Simulation summary

Q: What does r²SCAN with a full core hole give for the mean spectrum of 8 random O atoms in amorphous In-Ga-Zn oxide (In:Ga:Zn = 2:3:1) (defect-free, quenched sample 6, 1 eV broadening, energy scale calibrated to ZnO's measured peak) (remark: such values missed their lab check; a learned potential made the glass)?
A: The E<sub>onset</sub> (O K-edge, σ = 0.25 Mb) is 532.22 eV, the E<sub>centroid</sub> (O K-edge XAS, 528–548 eV) is 538.49 eV and the O K-edge absorption peak energy (single peak) is 535.0 eV.

Q: What does r²SCAN with a full core hole give for an O atom (neighbours Ga at 1.83 Å (which has 4 O), In at 2.12 Å (6 O), In at 2.18 Å (6 O)) in a-InGaO (In:Ga = 2:1) (undefected host, quenched structure no. 1, broadening width 1 eV, energies corrected to reproduce the experimental peak in ZnO) (remark: such values missed their lab check; a learned potential made the glass)?
A: The E<sub>onset</sub> (O K-edge, σ = 0.25 Mb) is 531.87 eV, the E<sub>centroid</sub> (O K-edge XAS, 528–548 eV) is 538.29 eV, the O K-edge NEXAFS peak position (1st of 2) is 533.2 eV and the energy of the 2nd of 2 peaks in the O K-edge XANES is 536.6 eV.

Task: estimate the LAK with a full core hole on r²SCAN geometries result for an O atom (neighbours Ga at 1.90 Å (which has 5 O), Zn at 1.93 Å (4 O), Zn at 1.97 Å (5 O), In at 2.64 Å (5 O); 2.66 Å from the defect) at an O vacancy (charge +2; the missing O was bonded to 2 In, 1 Ga and 1 Zn; nearest metals In at 2.4 Å, In at 2.5 Å, Ga at 2.6 Å, Zn at 2.9 Å and Zn at 3.0 Å) in a-In–Ga–Zn–O with cation ratio In:Ga:Zn = 3:2:1 (broadened by 1 eV, energy scale aligned to the experimental peak of ZnO) (remark: such values missed their lab check; a learned potential made the glass).
Answer: E<sub>onset</sub> (O K-edge, σ = 0.25 Mb) 531.88 eV, E<sub>centroid</sub> (O K-edge XAS, 528–548 eV) 538.62 eV, O K-edge NEXAFS peak position (1st of 3) 534.7 eV, energy of the 2nd of 3 peaks in the O K-edge XANES 538.1 eV and O K-edge absorption peak energy (3rd of 3 peaks) 540.5 eV

Task: estimate the LAK with a full core hole on r²SCAN geometries result for an O atom (of a hydroxyl; neighbours Zn at 2.05 Å (which has 4 O), Zn at 2.05 Å (4 O), Ga at 2.19 Å (5 O); H at 0.977 Å; 0.98 Å from the defect) at interstitial H (charge +1; as a hydroxyl; nearest metals Zn at 2.4 Å, Zn at 2.4 Å, Zn at 2.5 Å, Ga at 2.6 Å and Ga at 2.7 Å) in a-GaZnO (Ga:Zn = 1:1) (broadened by 1 eV, energy scale aligned to the experimental peak of ZnO) (remark: such values missed their lab check; a learned potential made the glass; includes a lasting rearrangement of the glass).
Answer: E<sub>onset</sub> (O K-edge, σ = 0.25 Mb) 534.03 eV, E<sub>centroid</sub> (O K-edge XAS, 528–548 eV) 539.13 eV and O K-edge absorption peak energy (single peak) 536.6 eV